{"compound": "Ti(C₆H₆)₂ on Si-terminated C54 TiSi₂(111) with preadsorbed N(CH₃)₂ (3.9 nm⁻²)", "system": "lateral cell area: 1.82 nm²", "method": "rev-vdW-DF2", "maximum Ti-C bond length within the adsorbate [Å]": 2.25, "internal C-C bond length of the adsorbate [Å]": 1.43}